| formula | symmetry | system | method | remark | length of the most stretched Rh–Rh bond at 0% tensile strain [Å] | length of the most stretched Rh–Rh bond at 1% tensile strain [Å] | length of the most stretched Rh–Rh bond at 2.5% tensile strain [Å] | length of the most stretched Rh–Rh bond at 5% tensile strain [Å] | length of the most stretched Rh–Rh bond at 7.5% tensile strain [Å] |
|---|---|---|---|---|---|---|---|---|---|
| Rh | Fm-3m | in tension along [111], other stresses relaxed | DFT (r2SCAN) | run without spin, though a magnetic state lies lower at the highest stress | 2.687 | 2.703 | 2.728 | 2.770 | 2.812 |